First-principles data

Within hybrid DFT (HSE06), W2CrSe4Te2 (space group No. 156) (remark: not the ground state; doubtful) is found to have a calculated largest energy gap near the Fermi level of 1.170 eV.

Hg substituting for Zn (site 2 of 2) in Sr4Pd5Zn3 (space group P-6m2) (1 in 9) was studied in OFR2 (remark: doubtful: it includes the strain energy of another functional's geometry), where its energy of substitution equals -0.09 eV.

Within r2SCAN+D3(BJ)-ATM+SOC, ordered InSe0.5S0.5 (space group No. 31) is found to have a cell volume per atom of 28.2 A^3/atom.

Within DFT (r2SCAN), Hf substituting for Al in Fe3Al (space group Fm-3m) (1 in 8) is found to have an average DOS within approximately ±0.4 eV of the Fermi level of 0.712 states/eV per atom, a spin polarization around the Fermi energy of -49.50 %, a M_tot per cell of 59.26 μB and a largest single-site spin moment (m_max) of 2.733 μB.

Within DFT (r2SCAN), the (101) surface of PdAgSn4 (space group No. 123) (slab thickness = 11.4 Å) is found to have a γ_surf of 0.51 J m-2.

A K substitutional on La in T′-lanthanum cuprate (sublattice concentration 1/10) was studied in DFT (r2SCAN), where its average DOS within approximately ±0.4 eV of the Fermi level equals 0.668 states/eV per atom.

Within rVV10, an As substitutional on Sb (site 1 of 3) in δ-Sb2Te (sublattice concentration 1/24) (remark: doubtful) is found to have an average DOS within approximately ±0.4 eV of the Fermi level of 0.169 states/eV per atom.

Within DFT (PBEsol), MoNi5 (space group No. 65) is found to have a frequency of the lowest Γ-point optical mode (negative values denote imaginary frequencies) of 172.4 1/cm.

A Pd substitutional on Au in Ti6PtAu (space group No. 200) (sublattice concentration 1/4) was studied in DFT (PBEsol), where its energy of substitution equals 0.13 eV.

A Cr substitutional on Mn in Na2MnSnSe4 (space group No. 82) (sublattice concentration 1/4) was studied in hybrid DFT (HSE06), where its calculated largest energy gap near the Fermi level equals 2.260 eV, its calculated HOMO-LUMO energy gap ΔE_HL equals 2.260 eV, its M_tot per cell equals 1 μB and its largest single-site spin moment (m_max) equals 4.572 μB.

Within DFT-LDA, an Ag substitutional on Zn in ordered Mg0.5Zn0.5Ni2 (space group No. 216) (sublattice concentration 1/4) is found to have an average DOS within approximately ±0.4 eV of the Fermi level of 0.949 states/eV per atom.

Within DFT (PBEsol), the (001) surface of Sc3Rh (space group No. 62) (slab thickness = 9.0 Å) is found to have an average DOS within approximately ±0.2 eV of the Fermi level of 1.129 states/eV per atom.

Within hybrid DFT (HSE06), La2Rh4AgAs3 (space group No. 115) is found to have an average DOS within approximately ±0.4 eV of the Fermi level of 0.353 states/eV per atom.

Within DFT (r2SCAN), the (11-20) surface of ordered In0.4Ga0.6P0.2Sb0.8 (space group No. 160) (slab thickness = 6.5 Å) is found to have an E_vac − E_CBM of 4.53 eV.

Within hybrid DFT (HSE06), a Zr substitutional on Sc (8-fold site) in Sc3PtNi2 (space group No. 123) (sublattice concentration 1/12) (remark: doubtful) is found to have an energy of substitution of 0.27 eV.

An atomically thin sheet of ordered Hf0.5Zr0.5S2 (space group No. 12) (2 monolayers) was studied in HSE06+D3, where its E_vac − E_CBM equals 5.06 eV.

The (11-20) surface of Pd2NiGe4 (space group No. 166) (slab thickness = 5.8 Å) was studied in DFT (r2SCAN) (remark: doubtful), where its average DOS within approximately ±0.2 eV of the Fermi level equals 0.422 states/eV per atom.

Within AM05, the (100) surface of Ti2PdNi2 (space group No. 127) (slab thickness = 13.5 Å) (remark: doubtful: it includes the strain energy of another functional's geometry) is found to have a γ_surf of 2.61 J m-2.

The (010) surface of Ti3MoCo2Si3 (space group No. 38) (slab thickness = 16.1 Å) was studied in DFT (r2SCAN), where its γ_surf equals 2.74 J m-2.

Within DFT-LDA, Cu2HgSiSe2Te2 (space group Aem2) (remark: doubtful: it includes the strain energy of another functional's geometry) is found to have an enthalpy of formation of -0.13 eV/atom.

Within DFT (r2SCAN), the (110) surface of Au5AgZn4 (space group No. 123) (slab thickness = 4.3 Å) is found to have a γ_surf of 0.85 J m-2.

Within AM05, B2 VRu (space group Pm-3m) is found to have an average DOS within approximately ±0.4 eV of the Fermi level of 1.694 states/eV per atom.

Within DFT (PBEsol), a (100) film of Sc5GeS5 (about 11 Å thick (on the ordered crystal's own axes)) is found to have an electron work function of 3.75 eV.

Within PBEsol+SOC, FePt3 (space group No. 139) is found to have a net spin moment of 0.94 Bohr magnetons per atom. Measurements on FePt3 (disordered fcc, Fm-3m) find a saturation moment per atom of 1 μB (disordered by cold working, low temperature).

SrInGaO4 (space group No. 74) was studied in DFT-LDA, where its calculated energy gap equals 1.75 eV.

Within DFT (PBEsol), a Sr substitutional on La in LaCuHf2N4 (space group No. 63) (sublattice concentration 1/6) is found to have an energy of substitution of 1.72 eV.

MgZrSn (space group No. 129) was studied in DFT (PBEsol), where its average DOS within approximately ±0.2 eV of the Fermi level equals 0.476 states/eV per atom, its arithmetic mean of the Voigt and Reuss shear moduli equals 35.80 GPa, its isotropic Young's modulus in the Voigt–Reuss–Hill (VRH) scheme equals 94.02 GPa, its C11 equals 123.5 GPa, its C12 equals 96.92 GPa and its C13 equals 36.69 GPa.

Within OFR2, the neutral Pt self-interstitial in 1T-platinum diselenide (space group No. 164) (Se-rich case, periodic cell with 27 atoms) (remark: doubtful: it includes the strain energy of another functional's geometry) is found to have a ΔE_f of 3.07 eV.

Ti5RhPd4 (space group No. 123) was studied in r2SCAN-L, where its average DOS within approximately ±0.4 eV of the Fermi level equals 1.212 states/eV per atom.

LaScRhSi2 (space group No. 119) was studied in DFT (PBEsol), where its cell volume per atom equals 19.0 A^3/atom.

Cu12Ga3Ge (space group Fmm2) was studied in PET-OMAD-S (machine-learned potential), where its B_0 equals 131 GPa.

A Ge substitutional on In (site 1 of 2) in ScIn4GaN6 (space group No. 143) (sublattice concentration 1/12) was studied in PET-OMat-S (machine-learned potential), where its energy of substitution equals -0.47 eV.